DFT results

1. ScPb$_2$TaO$_6$ in I4/m: DFT (LDA) (remark: doubtful: it includes the strain energy of another functional's geometry) relative energy vs. the Fm$\bar{3}$m polymorph -23.01 meV atom⁻¹
2. PtNiAl$_2$ in I$\bar{4}$m2: RPA@r2SCAN relative energy vs. the Fm$\bar{3}$m polymorph 46.18 meV atom⁻¹
3. cubic tripotassium hexafluoroaluminate, Immm starting geometry: WC (remark: doubtful: it includes the strain energy of another functional's geometry) relative energy vs. the Fm$\bar{3}$m polymorph 0.05 meV atom⁻¹
4. ZnPd$_2$In in P6$_3$/mmc: RPA@r2SCAN (remark: doubtful: it includes the strain energy of another functional's geometry) relative energy vs. the Fm$\bar{3}$m polymorph 177.3 meV atom⁻¹
5. Cu$_2$Ge in Pnma: DFT-HSE06 (remark: doubtful: it includes the strain energy of another functional's geometry) relative energy vs. the Fm$\bar{3}$m polymorph -104.9 meV atom⁻¹
6. MnCu$_2$Ga in P4/mmm: DFT-HSE06 (remark: not the ground state; doubtful: it includes the strain energy of another functional's geometry) relative energy vs. the Fm$\bar{3}$m polymorph 77.76 meV atom⁻¹